| Crystal | Symmetry | Theory | Result |
|---|---|---|---|
| CdCoP2O7 | P1 | r2SCAN+U | largest magnetic moment from the spin density integrated over an atomic sphere 2.65 μB |
| Fe2Ni5Pt2 | C2/m | HSE06 | calculated VBM–CBM gap 0.00 eV |